DFT results

Within HSE06, Sn substituting for Ge in Sr2Cu3Ga4Ge (space group P-4m2) (1 in 4) is found to have a density of states within about 0.4 eV of the Fermi energy of 0.330 states/eV per atom.
Within HSE06, the neutral Co vacancy in Sc4IrCo2 (space group R-3m) (28-atom supercell) is found to have a density of states within about 0.4 eV of the Fermi energy of 0.471 states/eV per atom.
Ge2SnSiO8 (space group Imm2) was studied in LDA (remark: doubtful: it includes the strain energy of another functional's geometry), where its ΔH_mix relative to GeSiO4 (I41md) and GeSnO4 (I41md) equals 34.88 meV atom⁻¹.
Rb2MgCdF6 (space group Fm-3m) was studied in GGA-PBEsol, where its incompressibility equals 67 GPa.
Within r2SCAN+SOC, Rh3PtAl4 (110) (space group P4/mmm) (10.4 Å thick layer) (remark: doubtful: it includes the strain energy of another functional's geometry) is found to have an E_surf of 1.8 J m-2.
Within r²SCAN, the (100) surface of InGa2As3 (space group C2) (18.4 Å film) is found to have an E_vac − E_CBM of 4.1 eV.
The neutral Si vacancy (site 1 of 8) in SiGe (space group R3m) (Si-rich environment, 48 atoms per supercell) was studied in HSE06 (remark: doubtful: it includes the strain energy of another functional's geometry), where its ΔE_f equals 3.1 eV.
The neutral Al vacancy (next to 4 Co, 3 Cu and 1 Ru) in RuCo2CuAl4 (space group R-3m) (32-atom supercell, referenced to the pure elements) was studied in SevenNet-l3i5 (machine-learned potential), where its ΔE_f equals 2.7 eV.
Within PBEsol+SOC, Cd at the Si position in ZrSiO4 (space group I4_1/amd) (1 out of 6) is found to have a net spin magnetic moment per cell of 1.999 μB, a maximum local spin moment of 0.409 μB and a maximum on-site orbital magnetic moment (absolute value) of 0.007 μB.
FrScSe2 (11-20) (space group P6_3/mmc) (4.0 Å thick layer) was studied in HSE06, where its calculated band gap equals 3.3 eV.
Within MACE-MPA-0 (machine-learned potential), Y9Cu2Pd22Au3 (space group P1) (large pair separation) is found to have a defect pairing energy (negative when pairing is favourable) of 0.069 eV.
The (100) surface of HfNiSi2 (space group P4/nmm) (3.7 Å film) was studied in HSE06, where its work function equals 4.6 eV.
Within HSE06, Mn3CrAl4B4 (space group Cm) is found to have a density of states within about 0.4 eV of the Fermi energy of 0.209 states/eV per atom and a ΔH_mix relative to MnAlB (Cmmm) and CrAlB (Cmmm) of -3.397 meV atom⁻¹.
Sr2SnS3 (space group C2/c) was studied in HSE06 (remark: doubtful), where its hole effective mass m_h* harmonically averaged over directions equals 0.458 m_e.
The (100) surface of Ta2Nb (space group I4/mmm) (8.2 Å film) was studied in HISS+SOC (remark: doubtful: it includes the strain energy of another functional's geometry), where its E_surf equals 2.7 J m-2.
Within PET-OMat-S (machine-learned potential), MgZnGa (space group P-6m2) (remark: without LO-TO splitting) is found to have an ω_max(Γ) of 197 1/cm.
Mg3IrAu2 (space group P4/mmm) was studied in PET-OMat-S (machine-learned potential), where its volume per atom equals 17 Å3/atom.
Zn at the Pt position in ScRh2PtB (space group P2/m) (1 out of 6) was studied in r²SCAN, where its density of states within about 0.4 eV of the Fermi energy equals 0.228 states/eV per atom.
Ge at the B position in NaBC (space group P-6m2) (1 out of 12) was studied in HSE06, where its calculated largest energy gap near the Fermi level equals 0.738 eV and its calculated electronic gap between occupied and empty levels equals 0.000 eV.
Within r²SCAN, the neutral Pt vacancy (site 1 of 5) in MgHfPt14 (space group P4/mmm) (32-atom supercell) is found to have a density of states within about 0.4 eV of the Fermi energy of 0.998 states/eV per atom.
Within HISS, Sc5Ru4Ga (space group P4/mmm) is found to have a density of states within about 0.2 eV of the Fermi energy of 0.439 states/eV per atom.
Within LDA, MnNi2 (001) (space group I4_1/amd) (16.2 Å thick layer) is found to have a density of states within about 0.2 eV of the Fermi energy of 1.085 states/eV per atom, a spin polarisation near the Fermi level of 38.10 % and a maximum local spin moment of 3.543 μB.
Within PET-OMAD-S (machine-learned potential), AgTaN2 (space group I-42d) is found to have an incompressibility of 136 GPa.
MgZn2SSe2 (010) (space group Imm2) (10.0 Å thick layer) was studied in PBEsol+D3(BJ) (remark: doubtful: it includes the strain energy of another functional's geometry), where its E_surf equals 0.7 J m-2.